First-principles data

amorphous In-Ga-Zn-O (In:Ga:Zn = 1:3:2), O atom (bonded to 1 Ga and 3 Zn at 1.87 to 2.19 Å), quenched structure 8, no defects
functional: LAK on r2SCAN geometries
remark: such values missed their lab check; a learned potential made the glass
C_Q(¹⁷O): -3.03 MHz

HF adsorbed on F-precovered Rh(111) with 11.9 F atoms per nm², simulation cell of 1.01 nm² in the surface plane
functional: rev-vdW-DF2
remark: this method missed its lab check on clean surfaces; an adsorbed state may be short-lived
adsorption energy ΔE_ads (exothermic negative): -0.65 eV